First-principles data

When the etch step (*Ge)2(*GeH)GeH + NF2(g) → (*Ge)2(*GeH)Ge• + NHF2(g) (NF2• taking H) on H/Ge(100)-(2×1) with H-Ge-Ge-H dimers (simulation box with 1.28 nm² in-plane area) is calculated with r²SCAN+rVV10, the Δμz per cell (TS − initial surface, z pointing out of the surface) is -0.14 e Å, the transition-state Hirshfeld charge of the reacting germanium atom is 0.04 e, the transition-state Hirshfeld charge of the reacting hydrogen atom is -0.03 e, the transition-state Hirshfeld charge of the reacting nitrogen atom is 0.10 e and the outward surface dipole change per cell from before to after the step, with any gas-phase product removed is -0.02 e Å.